First-principles data

monoclinic ZrO₂(1̄11) hydroxylated to 4.5 bridged OH groups/nm², surface Zr atom (bonded to 8 O; 1.9 Å below the adsorbate-free surface's top heavy atom) beside reacted B2H6 (rearranged), at a coverage of 0.75/nm² / r²SCAN+rVV10 (remark: other products may be lower) / shortest bond length Zr-O: 2.08 Å / longest bond length Zr-O: 2.31 Å